LAK on r2SCAN geometries predicts that an O atom (bonded to 2 In and 2 Zn at 1.89 to 2.21 Å) in am-InGaZnO$_4$ (sample 3, generated by quenching, no defect introduced) (remark: such values missed their lab check; a learned potential made the glass) has an oxygen-17 quadrupolar coupling C_Q of 2.24 MHz.